diamond cubic Si (space group Fd-3m), B on Si's site next to a vacancy of Si, net spin 0 μB at charge +1 and 1 μB at charge 0 / HISS / ΔQ (+1/0): 3.72 amu^½ Å / largest atom displacement on changing charge state, +1/0: 0.38 Å
m-HfO2, tantalum-on-hafnium substitution (Ta_{Hf}), μ_tot(q = +1) = 0 μB, μ_tot(q = 0) = 1 μB / r2SCAN / ΔQ (+1/0): 1.39 amu^½ Å / largest atom displacement on changing charge state, +1/0: 0.10 Å
4H-SiC (space group P63mc), Ga on Si's site next to a vacancy of C, on the hexagonal site of Si and the quasi-cubic site of C, net spin 0 μB at charge +1 and 1 μB at charge 0 / r2SCAN / ΔQ (+1/0): 1.40 amu^½ Å / largest atom displacement on changing charge state, +1/0: 0.13 Å
beta-Si3N4, interstitial gold atom (Au_{i}), μ_tot(q = 0) = 1 μB, μ_tot(q = -1) = 0 μB / HISS / ΔQ (0/-1): 1.23 amu^½ Å / largest atom displacement on changing charge state, 0/-1: 0.11 Å